Calculated properties

Crystal; Symmetry; Case; Method; Remark; Isotropic ⁶⁹Ga hyperfine coupling a [MHz]; Axial ⁶⁹Ga hyperfine coupling b (A∥ = a + 2b) [MHz]
wurtzite GaN; P63mc; Ag on Ga's site, charge +1, spin 3/2, about C3v symmetry, nucleus: Ga with 4 N at 1.94 to 1.95 Å, 6.1 Å from the atom with the most spin, mean of 6 alike; DD-PBE0 on HSE06 geometries; the isotropic part lacks core polarization; -2.22; 0.20